Ca3AlAs3 (Pnma) by DFT-r2SCAN => ⟨q_Bader⟩(Ca) 1.43 e, ⟨q_Bader⟩(Al) 1.92 e, ⟨q_Bader⟩(As) -2.07 e
DyMnO3 (Pnma) by r²SCAN+U => ⟨q_Bader⟩(Dy) 2.20 e, ⟨q_Bader⟩(Mn) 1.80 e, ⟨q_Bader⟩(O) -1.33 e